Computed values

r2SCAN+D3(BJ)-ATM run on BaRhIrSn₂ (I-4m2, No. 119), Cs-for-Ba substitution, 1-in-5 replacement finished: density of states within about 0.4 eV of the Fermi level = 0.354 states/eV per atom
HSE06+D3(BJ) run on NbSe₃ (P2₁/m, No. 11) finished: density of states within about 0.4 eV of the Fermi level = 0.227 states/eV per atom
HSE06 run on TiWSi (Pnma), neutral Si vacancy, 24-atom cell finished: density of states within about 0.4 eV of the Fermi level = 0.394 states/eV per atom
HSE06 run on TiNb₂C₂ (C2/c, No. 15), Ag-for-Ti substitution, 1-in-6 replacement finished: density of states within about 0.4 eV of the Fermi level = 0.347 states/eV per atom
WC run on δ-AuSn (P63/mmc) finished: density of states within about 0.4 eV of the Fermi level = 0.344 states/eV per atom
r2SCAN run on Al₄N₂PSb (Amm2, No. 38) finished: density of states within about 0.4 eV of the Fermi level = 0.171 states/eV per atom
PBEsol run on Ag₄Zn₂Al (Cmmm, No. 65), neutral vacancy on the Zn sublattice, supercell of 28 atoms (remark: doubtful) finished: density of states within about 0.4 eV of the Fermi level = 0.302 states/eV per atom
OFR2 run on ordered Zr₁.₅Ti₁.₅V₂Si₃ (Amm2, No. 38), neutral vacancy on the Si sublattice (next to 2 Si, 2 Ti, 4 V and 3 Zr), supercell of 32 atoms (remark: doubtful: the average over energy may be far from the value at the Fermi level itself, and can even change the other way) finished: density of states within about 0.4 eV of the Fermi level = 0.720 states/eV per atom
LDA run on Fe₁₀O₁₁ (P-1, No. 2), Os-for-Fe substitution (site 3 of 5), 1-in-20 replacement (remark: not the ground state) finished: density of states within about 0.4 eV of the Fermi level = 0.709 states/eV per atom, spin polarisation near the Fermi level = -49.29 %, net spin moment of the cell = 79.36 μB, largest spin moment on one atom = 3.722 μB
HISS run on WTi7Si5Ge3 (Pm), neutral Si vacancy (site 2 of 5), 32-atom cell finished: density of states within about 0.4 eV of the Fermi level = 0.414 states/eV per atom
r2SCAN run on BaZrP2 (R-3m), neutral Ba vacancy, 28-atom cell finished: density of states within about 0.4 eV of the Fermi level = 0.335 states/eV per atom
HSE12s run on Sr₂ZrAlO₆ (Fm-3m, No. 225), Mo-for-Zr substitution, 1-in-4 replacement (remark: doubtful) finished: density of states within about 0.4 eV of the Fermi level = 0.223 states/eV per atom
PBEsol run on Ru₂CuO₆ (P4₂/mnm, No. 136), neutral interstitial H, supercell of 36 atoms finished: density of states within about 0.4 eV of the Fermi level = 0.586 states/eV per atom
MS-PBEl run on Hf₂ZrS₄Te₂ (P-3m1, No. 164) finished: density of states within about 0.4 eV of the Fermi level = 0.229 states/eV per atom
HSE12s run on Ti₄Co₇Ge₆ (Im-3m, No. 229), W-for-Ti substitution, 1-in-8 replacement (remark: doubtful: the cells may be in different spin or electronic states, so their differences needn't come from the stated change) finished: density of states within about 0.4 eV of the Fermi level = 0.224 states/eV per atom, spin polarisation near the Fermi level = 7.41 %, net spin moment of the cell = 24.32 μB, largest spin moment on one atom = 2.068 μB
HSE06 run on Sc₂C (P-3m1, No. 164), Na-for-Sc substitution, 1-in-18 replacement finished: density of states within about 0.4 eV of the Fermi level = 0.482 states/eV per atom
PBEsol run on Ti₂Cr₂AlC₃ MAX phase, Mn-for-Cr substitution, with 8.33% manganese (remark: doubtful) finished: density of states within about 0.4 eV of the Fermi level = 0.528 states/eV per atom, spin polarisation near the Fermi level = 2.86 %, net spin moment of the cell = 4.636 μB, largest spin moment on one atom = 1.702 μB
rVV10 run on Hf2Zr2NbS10 (P3m1), neutral Zr vacancy (site 1 of 2), 45-atom cell (remark: doubtful: the cells may differ in a second way, such as a distortion that only some of them made, so their differences needn't come from the stated change) finished: density of states within about 0.4 eV of the Fermi level = 0.167 states/eV per atom
PBEsol run on CrMnRh₆ (P4/mmm, No. 123), Cu-for-Mn substitution, 1-in-4 replacement finished: density of states within about 0.4 eV of the Fermi level = 1.011 states/eV per atom, spin polarisation near the Fermi level = 23.67 %, net spin moment of the cell = 9.99 μB, largest spin moment on one atom = 2.967 μB
rVV10 run on CsAgF₃ (Cmmm, No. 65) finished: density of states within about 0.4 eV of the Fermi level = 0.270 states/eV per atom
PBEsol run on Sr₂CuSi (R3m, No. 160), neutral vacancy on the Sr sublattice (site 2 of 2), supercell of 28 atoms finished: density of states within about 0.4 eV of the Fermi level = 0.694 states/eV per atom
TPSS run on ordered LaIr₂Ge₁.₅Si₀.₅ (C222, No. 21) finished: density of states within about 0.4 eV of the Fermi level = 0.539 states/eV per atom
HSE06 run on Pt₃Al (Pm-3m, No. 221), Pd-for-Pt substitution, 1-in-24 replacement finished: density of states within about 0.4 eV of the Fermi level = 0.502 states/eV per atom
PBEsol run on Hf5Ga2C3 (C2/m), Si substituting for C (site 2 of 2), 1 in 9 finished: density of states within about 0.4 eV of the Fermi level = 0.305 states/eV per atom
HSE06 run on Ca₃Cu₂Ga₉ (Immm, No. 71), Si-for-Ga substitution (6-fold site), with 5.56% silicon finished: density of states within about 0.4 eV of the Fermi level = 0.214 states/eV per atom
r2SCAN run on Ca₅Ir₃O₁₂ (P-62m, No. 189), C-for-O substitution (4-fold site), 1-in-24 replacement finished: density of states within about 0.4 eV of the Fermi level = 0.438 states/eV per atom
HSEsol run on Nb₄GaC₂ (R-3m, No. 166), neutral vacancy on the Nb sublattice (site 2 of 2), supercell of 28 atoms finished: density of states within about 0.4 eV of the Fermi level = 0.313 states/eV per atom
PBEsol run on Au₃In₅Sn (P3m1, No. 156), neutral Au on the In site (site 1 of 5), supercell of 36 atoms finished: density of states within about 0.4 eV of the Fermi level = 0.349 states/eV per atom
r2SCAN run on Ta₂W₂MoRu₅ (P2/m, No. 10), neutral vacancy on the Ru sublattice (next to 2 Mo, 5 Ru, 2 Ta and 4 W), supercell of 30 atoms finished: density of states within about 0.4 eV of the Fermi level = 0.570 states/eV per atom
PBEsol run on Au6Si (R-3) finished: density of states within about 0.4 eV of the Fermi level = 0.291 states/eV per atom
PBEsol run on Mg₃Y₃AuAgCu (P3, No. 143), neutral Au on the Y site, supercell of 27 atoms finished: density of states within about 0.4 eV of the Fermi level = 0.739 states/eV per atom
HISS run on Ga3N2As (P3m1) finished: density of states within about 0.4 eV of the Fermi level = 0.049 states/eV per atom